Computed values

As DB (AsGaIn back-bonded) near Al2O3/In0.5Ga0.5As(001) with As termination, 1.3 Å into the In0.5Ga0.5As from interface 1, the upper As-terminated (001) face of In0.5Ga0.5As against Al2O3, total charge 0, reaction: As• + H2O → As-OH + H | LC-ωPBE (remark: one path at one site in one model; the released atom ends up bonded, not free; an end point may not be fully relaxed; may include a change elsewhere in the stack; the path dips below its start; not checked against measurements) | reaction energy (final less initial state): 1.04 eV
an O vacancy near the interface of SiO2 on the polar faces of 4H-SiC, 3.1 Å into the amorphous SiO2 from interface 1, the Si face, (0001), of 4H-SiC against SiO2, total charge 0, reaction: Si-Si + H2O → Si-OH + H-Si | HSE06 (remark: one path at one site in one model; not checked against measurements) | reaction energy (final less initial state): -0.80 eV